the product complex of the gas-phase ligand exchange TiF4 + GeH4 → TiHF3 + GeH3F, singlet by ωB97X-D3(BJ) → distance between the Ti and F atoms whose bond is broken in the reaction 2.21 Å, MBO of the Ti–F bond that breaks in the reaction 0.22, distance between the Ge and H atoms whose bond is broken in the reaction 3.87 Å, MBO of the Ge–H bond that breaks in the reaction 0.00, Ti–H separation for the bond created by the reaction 1.67 Å, bond order (Mayer) of the Ti–H bond formed on going from reactants to products 0.97